Computed values

| compound | symmetry | theory | result |
|---|---|---|---|
| FeNiPt | Amm2 | DFT-r2SCAN | mean Bader charge (Fe) 0.73 e; mean Bader charge (Ni) 0.10 e; mean Bader charge (Pt) -0.83 e |
| MnTiS3 | R-3 | DFT-r2SCAN | mean Bader charge (Mn) 1.31 e; mean Bader charge (Ti) 1.86 e; mean Bader charge (S) -1.06 e |
| Hf3Ir2Zn | Cmmm | DFT-r2SCAN | mean Bader charge (Hf) 1.60 e; mean Bader charge (Ir) -2.04 e; mean Bader charge (Zn) -0.73 e |
| FrHgAs | P63/mmc | r2SCAN+rVV10 | mean Bader charge (Fr) 0.74 e; mean Bader charge (Hg) -0.09 e; mean Bader charge (As) -0.65 e |
| KIr4O8 | I4/m | DFT-r2SCAN | mean Bader charge (K) 0.89 e; mean Bader charge (Ir) 1.70 e; mean Bader charge (O) -0.96 e |
| PrTl | Pm-3m | DFT-r2SCAN | mean Bader charge (Pr) 1.22 e; mean Bader charge (Tl) -1.22 e |
| CoRuAs4 | P2/m | DFT-r2SCAN | mean Bader charge (Co) 0.17 e; mean Bader charge (Ru) 0.03 e; mean Bader charge (As) -0.05 e |
| C16H12ClNOS | P-1 | r2SCAN+rVV10 | mean Bader charge (C) 0.09 e; mean Bader charge (H) 0.10 e; mean Bader charge (O) -1.23 e; mean Bader charge (N) -1.33 e; mean Bader charge (S) 0.16 e; mean Bader charge (Cl) -0.27 e |
| UCl2F2 | C2/m | r2SCAN+rVV10 | mean Bader charge (U) 2.63 e; mean Bader charge (Cl) -0.63 e; mean Bader charge (F) -0.68 e |
| o-Fe7C3 | Pnma | DFT-r2SCAN | mean Bader charge (Fe) 0.54 e; mean Bader charge (C) -1.27 e |
| Pd4Cu3Ag2 | C2/m | DFT-r2SCAN | mean Bader charge (Pd) -0.21 e; mean Bader charge (Cu) 0.24 e; mean Bader charge (Ag) 0.06 e |
| Hg6Cr2O9 | P2_12_12_1 | r2SCAN+U | mean Bader charge (Hg) 0.65 e; mean Bader charge (Cr) 2.17 e; mean Bader charge (O) -0.92 e |
| Li2MgSbS4 | Imma | DFT-r2SCAN | mean Bader charge (Li) 0.90 e; mean Bader charge (Mg) 1.70 e; mean Bader charge (Sb) 1.50 e; mean Bader charge (S) -1.25 e |
| NaB3O5 | Pna21 | DFT-r2SCAN | mean Bader charge (Na) 0.89 e; mean Bader charge (B) 2.43 e; mean Bader charge (O) -1.64 e |
| Ga2CrTe4 | P-3m1 | r2SCAN+rVV10 | mean Bader charge (Ga) 0.64 e; mean Bader charge (Cr) 0.96 e; mean Bader charge (Te) -0.56 e |
| ScAu2Al2 | I4/mmm | DFT-r2SCAN | mean Bader charge (Sc) 1.69 e; mean Bader charge (Au) -2.65 e; mean Bader charge (Al) 1.80 e |
| ordered Rb0.5K1.5NaAs | P3m1 | r2SCAN+rVV10 | mean Bader charge (Rb) 0.65 e; mean Bader charge (K) 0.70 e; mean Bader charge (Na) 0.75 e; mean Bader charge (As) -2.13 e |
| Sc5CoNi2In2 | P4/mbm | DFT-r2SCAN | mean Bader charge (Sc) 1.39 e; mean Bader charge (Co) -2.06 e; mean Bader charge (Ni) -1.58 e; mean Bader charge (In) -0.86 e |
| L11 PdPt | - | DFT-r2SCAN | mean Bader charge (Pd) 0.10 e; mean Bader charge (Pt) -0.10 e |
| Ba2ScGeO6 | Fm-3m | DFT-r2SCAN | mean Bader charge (Ba) 1.57 e; mean Bader charge (Sc) 2.08 e; mean Bader charge (Ge) 2.52 e; mean Bader charge (O) -1.29 e |
| MnCo2 | Fd-3m | DFT-r2SCAN | mean Bader charge (Mn) 0.63 e; mean Bader charge (Co) -0.32 e |
| Rb3AcO3 | Imma | r2SCAN+rVV10 | mean Bader charge (Rb) 0.78 e; mean Bader charge (Ac) 2.08 e; mean Bader charge (O) -1.47 e |
| K2Li2NpO4 | C2/m | r2SCAN+U | mean Bader charge (K) 0.82 e; mean Bader charge (Li) 0.87 e; mean Bader charge (Np) 2.38 e; mean Bader charge (O) -1.44 e |
| Ti8C3N3S2 | P-3m1 | DFT-r2SCAN | mean Bader charge (Ti) 1.73 e; mean Bader charge (C) -1.88 e; mean Bader charge (N) -1.86 e; mean Bader charge (S) -1.29 e |
| (H3O)2SiF6·2H2O | P2_1/c | r2SCAN+rVV10 | mean Bader charge (H) 0.67 e; mean Bader charge (Si) 3.41 e; mean Bader charge (O) -1.23 e; mean Bader charge (F) -0.86 e |
| Pd4AuZn3 | P4/mmm | DFT-r2SCAN | mean Bader charge (Pd) -0.31 e; mean Bader charge (Au) -0.35 e; mean Bader charge (Zn) 0.53 e |
| Ta6Rh5Ir | Immm | DFT-r2SCAN | mean Bader charge (Ta) 1.12 e; mean Bader charge (Rh) -1.05 e; mean Bader charge (Ir) -1.48 e |
| VFe8 | I4/mmm | DFT-r2SCAN | mean Bader charge (V) 0.83 e; mean Bader charge (Fe) -0.10 e |
| Sr5Ga2P6 | Pbam | r2SCAN+rVV10 | mean Bader charge (Sr) 1.42 e; mean Bader charge (Ga) 0.65 e; mean Bader charge (P) -1.40 e |
| Zr5Ga2Al | I4/mcm | DFT-r2SCAN | mean Bader charge (Zr) 0.98 e; mean Bader charge (Ga) -1.61 e; mean Bader charge (Al) -1.67 e |
| AsP3 | Cm | r2SCAN+rVV10 | mean Bader charge (As) 0.21 e; mean Bader charge (P) -0.07 e |
| LaMg11Ni | C2/m | DFT-r2SCAN | mean Bader charge (La) 1.08 e; mean Bader charge (Ni) -6.05 e |